Simulation summary

r2SCAN+rVV10 run on bare Cu(111), surface Cu atom (bonded to 9 Cu, and to N of the adsorbate; 0.2 Å above the adsorbate-free surface's top heavy atom) beside intact adsorbed BuNH2, coverage 1.14 per nm² finished: min. Cu-Cu bond distance = 2.54 Å, largest bonded Cu–Cu distance = 2.60 Å, Cu(surface)-N(adsorbate) bond distance = 2.10 Å